We ran DFT (r2SCAN) on a Ga atom (bonded to 4 O; 3.73 Å from the defect) at an O vacancy (charge +2; the missing O was bonded to 2 Ga and 1 Zn; nearest metals Ga at 2.0 Å, Ga at 2.1 Å, Zn at 2.5 Å, Ga at 3.6 Å and Zn at 3.7 Å) in amorphous Ga-Zn-O with Ga:Zn = 5:1 (remark: such values missed their lab check; a learned potential made the glass) and found that its ⁷¹Ga quadrupole coupling C_Q (eQV_zz/h) is -19.5 MHz and its asymmetry parameter of the nuclear quadrupole interaction is 0.87.